{"compound": "(V_O + 2F) defect near the interface of orthorhombic Hf0.5Zr0.5O2(100) on an amorphous Al2O3 layer", "system": "in the amorphous Al2O3, 0.0 Å away from interface 1", "method": "HSE06 hybrid DFT", "remark": "one site in one model; shallow levels aren't counted; includes a wider rearrangement of the stack", "stable charge state with the Fermi level at the VBM of orthorhombic Hf0.5Zr0.5O2 [e]": 2, "stable charge state with the Fermi level at the CBM of orthorhombic Hf0.5Zr0.5O2 [e]": -2}
{"compound": "an O vacancy with 2 N in place of 2 O beside it near the interface of orthorhombic Hf0.5Zr0.5O2(100) on amorphous SiO2", "system": "0.7 Å into the orthorhombic Hf0.5Zr0.5O2 from interface 1", "method": "TASK", "remark": "one site in one model; shallow levels aren't counted; involves a charge at which two N have bonded as N2 or its anion; the defect moves or rebonds away from this site; includes a wider rearrangement of the stack; its depth differs with its charge", "stable charge state with the Fermi level at the VBM of orthorhombic Hf0.5Zr0.5O2 [e]": 6, "stable charge state with the Fermi level at the CBM of orthorhombic Hf0.5Zr0.5O2 [e]": 0.00}